transition-state theory on HSE06-D3(BJ)//r2SCAN+rVV10 predicts that the reaction O-H* + SnCl4 → O-SnCl3* + HCl (first ligand exchange) on α-cristobalite SiO2(101) with 4.9 single silanols per nm² (1.63 nm² cell) (remark: r2SCAN+rVV10 missed its lab check on barriers; the products lie above the transition state) has a log10 of the rate constant (s⁻¹) for reaction from the adsorbed state at 300 °C of 5.0 and a log10 of the rate constant (s⁻¹) for reaction from the adsorbed state at 400 °C of 6.0. transition-state theory on HSE06-D3(BJ)//r2SCAN+rVV10 predicts that the etch step (*N)3Si(NH2) + HF(g) + HF(g) → (*N)3SiF + HF(g) + NH3(g) (HF replacing NH2, with a second HF as the proton's relay) on amorphous Si3N4 with 4.3 NH2 and 4.3 NH per nm² (initial Si site coordination: 4 N at 1.73/1.73/1.79/1.79 Å, A_cell = 1.16 nm²) (remark: r2SCAN+rVV10 missed its lab check on barriers; a higher saddle may lie on the way; its edge-sharing tetrahedra may be unusually reactive; one patch of a glass that a learned potential made; one site of one small amorphous model; the saddle covers only a later part of the step; the surface is metastable, as it has a lower form) has a log10 of the rate constant (s⁻¹) from the adsorbed state at 25 °C of -1.5, a log10 of the rate constant (s⁻¹) from the adsorbed state at 250 °C of 4.4 and a log10 of the rate constant (s⁻¹) from the adsorbed state at 600 °C of 7.6.